Calculated properties

Fe3GeS4O (P-6m2)
functional: PBEsol
density of states within about 0.2 eV of the Fermi energy: 1.107 states/eV per atom
spin polarisation in the vicinity of the Fermi level: -48.18 %
highest spin moment of any atom: 3.140 Bohr magnetons

2H-SiGe
functional: LDA
ΔE_f: 0.03 eV/atom

SiTe2 (Ibam)
functional: r²SCAN+rVV10
conduction-band effective mass: 0.38 m0

Ti2LaRbS6 (P4/mmm, no. 123)
functional: AM05
remark: doubtful: it includes the strain energy of another functional's geometry
ΔE_f: -1.39 eV/atom

MoWN2 (P3m1, no. 156)
functional: RPBE
density of states within about 0.2 eV of the Fermi energy: 0.655 states/eV per atom
mean Fermi velocity ⟨v_F⟩: 3.139 10⁵ m/s

Ga3AlP4 (P-43m, no. 215), ε_biax = -3% in the (001) plane
functional: PBE+D3(BJ)
mean atomic volume: 19.9 Å3/atom

GaTlPAs (P3m1, no. 156)
functional: r²SCAN+D3(BJ)
remark: doubtful
density of states within about 0.2 eV of the Fermi energy: 0.018 states/eV per atom

InNiCu2F7 (Imma, no. 74)
functional: r2SCAN
net magnetic moment μ: 0.00 μB/atom

Ta3TiVC5 (I4mm), +2.25% uniaxial strain along [001]
functional: SCAN
density of states within about 0.2 eV of the Fermi energy: 0.407 states/eV per atom

ZB gallium arsenide, +3% (001) biaxial strain, out-of-plane dimension fixed
functional: GW (G₀W₀@PBEsol)
calculated E_g: 0.00 eV
expt.: unstrained GaAs (sphalerite, F-43m): band gap = 1.43 eV (at Γ)

Mo3ReS8 (Pmm2), -1% biaxial strain in the (010) plane
functional: GFN1-xTB (tight binding)
remark: doubtful: it relaxed to a cell whose proportions differ from the given one's by over 8%
mean atomic volume: 17.4 Å3/atom

α-AgSbS2 (C2/c), +0.75% uniaxial strain along [001]
functional: r2SCAN
distance from Ag to its farthest first-shell neighbor: 2.636 Å
average transverse strain: -0.288 %